{"compound": "hexagonal ordered Ge1.5Si1.5N4", "space_group": "P-6, hexagonal", "method": "LDA", "remark": "doubtful: it includes the strain energy of another functional's geometry", "heat of formation [eV/atom]": -1.04}
{"compound": "monoclinic SnGe3HfSiP8", "space_group": "Pm, monoclinic", "method": "LAK", "electronic DOS in a window of about ±0.4 eV centered on the Fermi energy [states/eV per atom]": 0.204}